RuRhSb₂ [P2₁/c, #14]
functional: DFT (r2SCAN)
mass density: 10.03 g cm⁻³
E_compound − E_competing phases: -13 meV atom⁻¹
cohesive energy: 4.58 eV per atom
electronic DOS g(EF): 0.15 per eV per atom

Ba₂Pb(BO₃)₂ [C2/m, #12]
functional: DFT (r2SCAN)
theoretical VBM–CBM gap: 3.0 eV